Relaxed structures from a DFT study of Be on Ga's site at the As core of the Lomer edge dislocation in GaAs (F-43m)

They can include metastable forms and reference structures, such as a clean host or a free molecule. Learned potentials proposed many of the starting structures, and made any amorphous part.

The defect in the dipole's cell (As280BeGa279, charge -1), relaxed in r2SCAN:
560
Lattice="19.9079 -20.1493 -2.0116 19.9108 20.1493 1.9971 0 0 16.0337" pbc="T T T"
Ga 19.946 -18.003 -0.007
As 22.042 -16.565 -0.008
As 18.068 -16.512 -0.008
Ga 24.432 -12.282 -0.009
Ga 20.439 -12.248 -0.008
Ga 16.543 -12.141 -0.006
Ga 12.628 -11.98 -0.005
As 26.511 -10.882 -0.01
As 18.531 -10.753 -0.007
As 22.453 -10.811 -0.009
As 10.61 -10.679 -0.004
As 14.636 -10.679 -0.006
Ga 8.633 -6.678 -0.003
Ga 12.597 -6.676 -0.005
Ga 16.499 -6.563 -0.006
Ga 20.372 -6.472 -0.009
Ga 24.38 -6.463 -0.01
Ga 28.463 -6.372 -0.011
Ga 32.574 -6.372 -0.011
As 10.614 -5.363 -0.004
As 6.727 -5.226 -0.003
As 14.503 -5.225 -0.005
As 18.357 -5.037 -0.007
As 22.32 -5.024 -0.008
As 26.356 -4.97 -0.01
As 34.69 -4.974 -0.012
As 30.517 -4.847 -0.008
Ga 9.401 -1.238 -0.004
Ga 11.836 -1.237 -0.004
Ga 5.554 -0.823 -0.001
Ga 15.686 -0.82 -0.006
Ga 1.539 -0.743 0
Ga 19.706 -0.735 -0.005
Ga 23.769 -0.66 0.003
Ga 37.319 -0.697 -0.013
Ga 27.743 -0.578 -0.004
Ga 33.222 -0.616 -0.01
As 25.612 0.902 0.114
As 19.553 -19.404 1.997
Ga 18.289 -15.095 1.997
Ga 22.257 -15.141 1.996
As 20.327 -13.672 1.996
As 24.346 -13.736 1.995
As 16.473 -13.519 1.998
Ga 18.531 -9.359 1.997
Ga 22.456 -9.364 1.995
Ga 26.5 -9.39 1.994
Ga 30.522 -9.398 1.993
Ga 10.613 -9.337 1.999
Ga 14.626 -9.333 1.998
As 8.605 -8.02 2.001
As 12.621 -8.019 1.999
As 16.577 -7.933 1.998
As 20.471 -7.898 1.996
As 24.464 -7.927 1.994
As 28.51 -7.872 1.994
Ga 10.616 -4.03 2
Ga 6.846 -3.865 2.001
Ga 14.389 -3.863 1.999
Ga 18.167 -3.622 1.997
Ga 22.14 -3.588 1.995
Ga 26.221 -3.507 1.994
Ga 34.82 -3.516 1.992
Ga 30.491 -3.342 1.993
As 8.792 -2.512 2
As 12.441 -2.513 2.001
As 5.12 -2.215 2.003
As 16.114 -2.215 1.998
As 20.053 -2.147 1.997
As 24.063 -2.114 1.994
As 36.988 -2.118 1.991
As 28.204 -1.995 1.994
As 32.817 -2.021 1.992
Ga 8.185 1.912 2.002
Ga 13.06 1.912 1.999
Ga 4.053 2.098 2.004
Ga 17.202 2.102 1.997
Ga 21.257 2.175 1.996
Be 25.17 2.217 1.994
Ga 35.915 2.207 1.99
Ga 28.752 2.696 1.993
Ga 32.243 2.683 1.992
As 10.618 3.108 2
As 6.24 3.468 2.002
As 15.003 3.467 1.999
As 19.123 3.582 1.997
As 23.209 3.555 1.996
As 26.658 3.816 1.995
As 34.271 3.931 1.992
As 30.507 4.274 1.993
Ga 8.6 7.721 2.001
Ga 12.635 7.719 2
Ga 16.713 7.864 1.998
Ga 20.708 7.886 1.997
Ga 24.599 7.99 1.995
Ga 28.508 8.158 1.994
As 10.617 9.244 2
As 14.631 9.266 1.999
As 18.694 9.332 1.998
As 22.613 9.388 1.996
As 26.502 9.464 1.995
Ga 24.644 13.582 1.995
Ga 16.761 13.68 1.999
Ga 20.773 13.67 1.997
As 18.822 15.121 1.998
As 22.786 15.109 1.996
As 25.611 0.901 3.875
Ga 22.87 5.007 3.946
Ga 26.672 5.256 3.946
Ga 19.948 -18.003 4.001
As 22.043 -16.565 4
As 18.071 -16.511 4.001
Ga 24.432 -12.282 3.999
Ga 20.439 -12.248 4.001
Ga 16.543 -12.141 4.002
Ga 12.627 -11.98 4.002
As 26.511 -10.882 3.998
As 18.531 -10.753 4.002
As 22.453 -10.811 3.999
As 10.606 -10.684 4.001
As 14.635 -10.679 4.002
Ga 8.633 -6.678 4.005
Ga 12.597 -6.676 4.003
Ga 16.499 -6.563 4.003
Ga 20.372 -6.472 4.001
Ga 24.38 -6.463 3.998
Ga 28.463 -6.372 3.998
Ga 32.574 -6.372 3.996
As 10.614 -5.363 4.004
As 6.727 -5.226 4.005
As 14.503 -5.225 4.004
As 18.357 -5.037 4.001
As 22.32 -5.024 3.999
As 26.356 -4.97 3.997
As 34.69 -4.974 3.996
As 30.517 -4.847 3.994
Ga 9.401 -1.238 4.004
Ga 11.836 -1.237 4.004
Ga 5.553 -0.823 4.007
Ga 15.686 -0.82 4.001
Ga 1.539 -0.743 4.008
Ga 19.706 -0.735 3.998
Ga 23.768 -0.661 3.985
Ga 37.319 -0.697 3.994
Ga 27.745 -0.577 3.991
Ga 33.222 -0.616 3.994
As 7.751 0.529 4.006
As 13.486 0.529 4.003
As 3.677 0.694 4.008
As 17.561 0.695 4
As 21.598 0.746 3.994
As 35.426 0.818 3.994
As 29.273 1.344 3.988
As 31.76 1.345 3.996
Ga 10.619 4.635 4.004
Ga 6.403 4.912 4.006
Ga 14.837 4.911 4.002
Ga 18.897 5.007 3.996
Ga 34.368 5.305 3.995
Ga 30.519 5.577 3.993
As 8.582 6.215 4.005
As 12.654 6.213 4.004
As 16.801 6.411 4.002
As 20.835 6.459 3.995
As 24.668 6.612 3.995
As 28.497 6.814 3.99
As 32.531 6.835 3.996
Ga 14.64 10.757 4.003
Ga 18.688 10.777 4.002
Ga 22.612 10.781 3.998
Ga 26.514 10.809 3.997
As 16.678 12.219 4.003
As 20.672 12.246 4.001
As 24.564 12.213 3.999
As 12.628 12.277 4.004
Ga 22.981 16.522 4.001
Ga 19.008 16.553 4.002
As 21.092 18 4.001
Ga 25.145 2.179 5.948
As 19.553 -19.404 6.005
Ga 18.29 -15.095 6.005
Ga 22.257 -15.141 6.004
As 20.327 -13.672 6.005
As 24.346 -13.736 6.003
As 16.474 -13.519 6.007
Ga 18.531 -9.358 6.006
Ga 22.456 -9.364 6.004
Ga 26.5 -9.391 6.003
Ga 30.523 -9.399 6.001
Ga 10.611 -9.339 6.005
Ga 14.626 -9.333 6.006
As 8.604 -8.02 6.009
As 12.62 -8.021 6.006
As 16.577 -7.933 6.007
As 20.471 -7.898 6.005
As 24.464 -7.926 6.003
As 28.51 -7.873 6.001
Ga 10.616 -4.03 6.009
Ga 6.845 -3.865 6.01
Ga 14.389 -3.863 6.008
Ga 18.167 -3.622 6.004
Ga 22.143 -3.582 5.998
Ga 26.222 -3.508 6.001
Ga 34.823 -3.517 6
Ga 30.504 -3.349 5.997
As 8.792 -2.512 6.008
As 12.441 -2.513 6.009
As 5.121 -2.215 6.011
As 16.114 -2.215 6.006
As 20.054 -2.146 6.002
As 24.068 -2.101 5.99
As 36.989 -2.117 5.999
As 28.211 -2.003 5.986
As 32.821 -2.021 5.999
Ga 8.185 1.911 6.01
Ga 13.057 1.911 6.007
Ga 4.053 2.098 6.012
Ga 17.19 2.1 6.003
Ga 21.21 2.146 5.996
Ga 35.92 2.207 5.998
Ga 28.787 2.681 5.992
Ga 32.254 2.681 5.997
As 10.617 3.108 6.008
As 6.24 3.468 6.01
As 14.998 3.468 6.006
As 19.107 3.583 6.003
As 23.086 3.633 5.99
As 26.765 3.931 5.992
As 34.279 3.932 6
As 30.523 4.278 5.999
Ga 8.6 7.721 6.009
Ga 12.635 7.719 6.008
Ga 16.714 7.864 6.005
Ga 20.711 7.884 5.995
Ga 24.598 7.991 5.992
Ga 28.502 8.153 5.991
As 10.617 9.244 6.009
As 14.632 9.266 6.007
As 18.696 9.329 6.004
As 22.614 9.388 6.002
As 26.5 9.463 6.001
Ga 24.644 13.581 6.003
Ga 16.761 13.68 6.007
Ga 20.773 13.67 6.005
As 18.822 15.121 6.006
As 22.786 15.109 6.005
Ga 19.948 -18.003 8.01
As 22.043 -16.565 8.008
As 18.071 -16.512 8.009
Ga 24.432 -12.282 8.008
Ga 20.44 -12.248 8.009
Ga 16.544 -12.141 8.011
Ga 12.629 -11.98 8.012
As 26.511 -10.882 8.007
As 18.531 -10.753 8.011
As 22.453 -10.811 8.008
As 10.612 -10.677 8.013
As 14.636 -10.678 8.011
Ga 8.633 -6.679 8.014
Ga 12.596 -6.679 8.012
Ga 16.499 -6.563 8.011
Ga 20.373 -6.47 8.007
Ga 24.38 -6.463 8.006
Ga 28.465 -6.373 8.005
Ga 32.575 -6.373 8.004
As 10.614 -5.364 8.013
As 6.727 -5.226 8.014
As 14.502 -5.226 8.012
As 18.357 -5.036 8.009
As 22.323 -5.02 8.004
As 26.357 -4.97 8.004
As 34.691 -4.975 8.004
As 30.52 -4.848 8.003
Ga 9.4 -1.238 8.013
Ga 11.836 -1.237 8.013
Ga 5.554 -0.823 8.015
Ga 15.685 -0.821 8.01
Ga 1.539 -0.743 8.016
Ga 19.702 -0.741 8.007
Ga 23.739 -0.696 8.003
Ga 37.32 -0.698 8.003
Ga 27.811 -0.619 8.002
Ga 33.224 -0.618 8.004
As 7.751 0.529 8.014
As 13.485 0.529 8.011
As 3.677 0.694 8.016
As 17.56 0.695 8.008
As 21.593 0.746 8.006
As 25.628 0.824 7.993
As 35.427 0.818 8.003
As 29.278 1.346 8.003
As 31.765 1.347 8.004
Ga 10.618 4.634 8.013
Ga 6.403 4.912 8.015
Ga 14.835 4.91 8.011
Ga 18.891 5.004 8.007
Ga 22.859 5.039 7.997
Ga 26.678 5.294 7.998
Ga 34.369 5.305 8.004
Ga 30.523 5.575 8.004
As 8.582 6.215 8.014
As 12.653 6.214 8.012
As 16.799 6.411 8.01
As 20.821 6.47 8.007
As 24.666 6.626 8.006
As 28.512 6.832 8.005
As 32.533 6.836 8.005
Ga 14.64 10.757 8.011
Ga 18.69 10.776 8.009
Ga 22.613 10.781 8.006
Ga 26.514 10.808 8.005
As 16.679 12.218 8.011
As 20.672 12.246 8.009
As 24.564 12.212 8.007
As 12.628 12.277 8.011
Ga 22.981 16.522 8.009
Ga 19.009 16.552 8.01
As 21.093 18 8.009
As 19.553 -19.405 10.014
Ga 18.289 -15.095 10.014
Ga 22.257 -15.141 10.013
As 20.327 -13.672 10.013
As 24.346 -13.737 10.012
As 16.474 -13.519 10.015
Ga 18.532 -9.357 10.015
Ga 22.456 -9.363 10.012
Ga 26.5 -9.39 10.011
Ga 30.523 -9.399 10.01
Ga 10.611 -9.34 10.021
Ga 14.626 -9.333 10.016
As 8.604 -8.021 10.019
As 12.62 -8.021 10.017
As 16.578 -7.932 10.015
As 20.473 -7.895 10.013
As 24.464 -7.926 10.011
As 28.511 -7.872 10.01
Ga 10.617 -4.03 10.017
Ga 6.846 -3.865 10.018
Ga 14.389 -3.863 10.016
Ga 18.166 -3.623 10.014
Ga 22.138 -3.591 10.012
Ga 26.224 -3.516 10.011
Ga 34.824 -3.518 10.009
Ga 30.513 -3.356 10.01
As 8.792 -2.512 10.017
As 12.441 -2.514 10.017
As 5.121 -2.215 10.019
As 16.113 -2.215 10.014
As 20.053 -2.147 10.013
As 24.064 -2.113 10.011
As 36.99 -2.118 10.007
As 28.223 -2.018 10.011
As 32.823 -2.022 10.009
Ga 8.185 1.911 10.019
Ga 13.056 1.91 10.015
Ga 4.053 2.098 10.02
Ga 17.188 2.098 10.014
Ga 21.202 2.142 10.013
Ga 25.136 2.199 10.012
Ga 35.92 2.206 10.007
Ga 28.791 2.679 10.011
Ga 32.255 2.681 10.009
As 10.617 3.107 10.017
As 6.24 3.468 10.019
As 14.997 3.468 10.016
As 19.104 3.583 10.014
As 23.076 3.635 10.013
As 26.77 3.932 10.011
As 34.279 3.933 10.009
As 30.524 4.278 10.01
Ga 8.601 7.721 10.018
Ga 12.635 7.719 10.017
Ga 16.713 7.863 10.015
Ga 20.707 7.89 10.013
Ga 24.597 7.998 10.012
Ga 28.508 8.164 10.011
As 10.617 9.244 10.017
As 14.631 9.266 10.016
As 18.692 9.332 10.015
As 22.612 9.391 10.012
As 26.502 9.467 10.012
Ga 24.645 13.58 10.012
Ga 16.762 13.679 10.015
Ga 20.773 13.669 10.014
As 18.823 15.12 10.014
As 22.787 15.109 10.013
Ga 19.948 -18.003 12.018
As 22.043 -16.565 12.017
As 18.071 -16.512 12.018
Ga 24.431 -12.282 12.016
Ga 20.439 -12.248 12.017
Ga 16.543 -12.141 12.019
Ga 12.627 -11.98 12.022
As 26.511 -10.882 12.015
As 18.531 -10.753 12.018
As 22.453 -10.811 12.016
As 10.606 -10.684 12.025
As 14.635 -10.679 12.02
Ga 8.633 -6.678 12.023
Ga 12.598 -6.676 12.02
Ga 16.5 -6.562 12.02
Ga 20.373 -6.47 12.019
Ga 24.38 -6.463 12.016
Ga 28.465 -6.373 12.015
Ga 32.575 -6.373 12.015
As 10.615 -5.363 12.021
As 6.727 -5.226 12.022
As 14.504 -5.225 12.02
As 18.357 -5.036 12.018
As 22.323 -5.02 12.02
As 26.357 -4.97 12.017
As 34.691 -4.974 12.014
As 30.52 -4.848 12.017
Ga 9.401 -1.238 12.021
Ga 11.836 -1.238 12.021
Ga 5.554 -0.823 12.024
Ga 15.685 -0.822 12.019
Ga 1.539 -0.743 12.025
Ga 19.701 -0.741 12.019
Ga 23.739 -0.696 12.02
Ga 37.32 -0.698 12.012
Ga 27.811 -0.619 12.02
Ga 33.224 -0.618 12.014
As 7.751 0.529 12.023
As 13.485 0.529 12.02
As 3.677 0.694 12.025
As 17.56 0.695 12.018
As 21.593 0.746 12.02
As 25.627 0.823 12.031
As 35.427 0.818 12.011
As 29.278 1.346 12.019
As 31.765 1.347 12.015
Ga 10.618 4.634 12.021
Ga 6.403 4.911 12.023
Ga 14.835 4.91 12.02
Ga 18.891 5.004 12.021
Ga 22.859 5.038 12.029
Ga 26.678 5.295 12.024
Ga 34.369 5.305 12.014
Ga 30.523 5.575 12.016
As 8.582 6.215 12.022
As 12.653 6.214 12.021
As 16.799 6.411 12.02
As 20.821 6.47 12.02
As 24.666 6.626 12.018
As 28.512 6.832 12.017
As 32.533 6.836 12.014
Ga 14.64 10.757 12.021
Ga 18.69 10.776 12.021
Ga 22.613 10.781 12.019
Ga 26.514 10.808 12.019
As 16.679 12.218 12.02
As 20.672 12.246 12.019
As 24.564 12.212 12.017
As 12.628 12.277 12.021
Ga 22.981 16.522 12.017
Ga 19.01 16.552 12.019
As 21.093 18 12.018
As 19.553 -19.405 14.022
Ga 18.288 -15.095 14.022
Ga 22.257 -15.141 14.021
As 20.327 -13.672 14.021
As 24.346 -13.736 14.02
As 16.473 -13.519 14.024
Ga 18.531 -9.359 14.023
Ga 22.456 -9.364 14.02
Ga 26.5 -9.391 14.019
Ga 30.523 -9.399 14.018
Ga 10.613 -9.337 14.026
Ga 14.626 -9.333 14.024
As 8.605 -8.02 14.026
As 12.621 -8.019 14.024
As 16.578 -7.933 14.023
As 20.472 -7.898 14.021
As 24.464 -7.926 14.02
As 28.51 -7.873 14.019
Ga 10.617 -4.03 14.026
Ga 6.846 -3.865 14.026
Ga 14.39 -3.863 14.025
Ga 18.167 -3.622 14.023
Ga 22.143 -3.582 14.026
Ga 26.222 -3.508 14.02
Ga 34.823 -3.517 14.018
Ga 30.505 -3.349 14.023
As 8.792 -2.512 14.025
As 12.441 -2.513 14.026
As 5.121 -2.215 14.028
As 16.114 -2.214 14.023
As 20.054 -2.146 14.025
As 24.068 -2.101 14.033
As 36.989 -2.117 14.016
As 28.211 -2.004 14.035
As 32.821 -2.021 14.019
Ga 8.185 1.911 14.027
Ga 13.056 1.911 14.024
Ga 4.053 2.098 14.029
Ga 17.19 2.099 14.024
Ga 21.21 2.146 14.03
Ga 35.919 2.206 14.016
Ga 28.787 2.681 14.03
Ga 32.254 2.681 14.022
As 10.617 3.107 14.026
As 6.24 3.468 14.027
As 14.997 3.468 14.025
As 19.106 3.583 14.025
As 23.086 3.633 14.036
As 26.765 3.931 14.03
As 34.278 3.932 14.017
As 30.523 4.278 14.021
Ga 8.601 7.721 14.026
Ga 12.635 7.719 14.025
Ga 16.714 7.864 14.025
Ga 20.712 7.884 14.032
Ga 24.598 7.991 14.032
Ga 28.502 8.152 14.031
As 10.617 9.244 14.026
As 14.632 9.266 14.025
As 18.696 9.329 14.026
As 22.614 9.388 14.023
As 26.501 9.463 14.022
Ga 24.644 13.581 14.021
Ga 16.762 13.68 14.024
Ga 20.773 13.67 14.023
As 18.823 15.12 14.023
As 22.786 15.109 14.022
Ga 25.145 2.179 14.075
As 7.751 0.529 16.031
As 13.486 0.529 16.028
As 3.677 0.694 16.033
As 17.561 0.695 16.027
As 21.597 0.746 16.032
As 35.426 0.818 16.02
As 29.272 1.342 16.032
As 31.759 1.344 16.023
Ga 10.619 4.635 16.03
Ga 6.403 4.912 16.032
Ga 14.837 4.911 16.029
Ga 18.896 5.007 16.032
Ga 34.368 5.305 16.022
Ga 30.519 5.576 16.027
As 8.582 6.215 16.03
As 12.654 6.213 16.029
As 16.801 6.411 16.028
As 20.835 6.459 16.033
As 24.668 6.612 16.029
As 28.497 6.813 16.032
As 32.531 6.835 16.022
Ga 14.64 10.757 16.029
Ga 18.689 10.777 16.028
Ga 22.613 10.781 16.027
Ga 26.514 10.809 16.026
As 16.678 12.219 16.028
As 20.672 12.246 16.027
As 24.564 12.213 16.025
As 12.628 12.277 16.03
Ga 22.981 16.522 16.026
Ga 19.009 16.553 16.027
As 21.093 18 16.026
Ga 22.871 5.007 16.08
Ga 26.67 5.255 16.076
